Calculated properties

Within r2SCAN, LaRh2Cu3 in P6/mmm is found to have a worst-axis resistivity scaling figure of merit ρ0 × λ of 18.0 ×10⁻¹⁶ Ω m².

Within r2SCAN, TaNiZn in Pmma is found to have a worst-axis resistivity scaling figure of merit ρ0 × λ of 43.9 ×10⁻¹⁶ Ω m².

Within r²SCAN+rVV10, PdPS4 in P-1 is found to have a worst-axis resistivity scaling figure of merit ρ0 × λ of 126 ×10⁻¹⁶ Ω m².

Within r2SCAN, Ti4Ir5Cu in P4/mmm is found to have a worst-axis resistivity scaling figure of merit ρ0 × λ of 147 ×10⁻¹⁶ Ω m².

Within r2SCAN, LuMn4Al8 in I4/mmm is found to have a worst-axis resistivity scaling figure of merit ρ0 × λ of 36.9 ×10⁻¹⁶ Ω m².

ordered Ba0.5Ca0.5Au2Bi in R-3m was studied in r²SCAN+rVV10, where its worst-axis resistivity scaling figure of merit ρ0 × λ equals 30.8 ×10⁻¹⁶ Ω m².

Within r2SCAN, Li2Mn2As2H in I4/mmm is found to have a worst-axis resistivity scaling figure of merit ρ0 × λ of 37.7 ×10⁻¹⁶ Ω m².

Sc3RuAu2 in P4/mmm was studied in r2SCAN, where its worst-axis resistivity scaling figure of merit ρ0 × λ equals 12.3 ×10⁻¹⁶ Ω m².

Within r2SCAN, MoCr2Pt8 in C2/m is found to have a worst-axis resistivity scaling figure of merit ρ0 × λ of 25.0 ×10⁻¹⁶ Ω m².

Within r2SCAN, Y3Pt8Zn in R3m is found to have a worst-axis resistivity scaling figure of merit ρ0 × λ of 19.5 ×10⁻¹⁶ Ω m².

Within r2SCAN, Sc5MgRh6 in Immm is found to have a worst-axis resistivity scaling figure of merit ρ0 × λ of 21.4 ×10⁻¹⁶ Ω m².

Within r2SCAN, Hf3Pt12Sn in P4/mmm is found to have a worst-axis resistivity scaling figure of merit ρ0 × λ of 254 ×10⁻¹⁶ Ω m².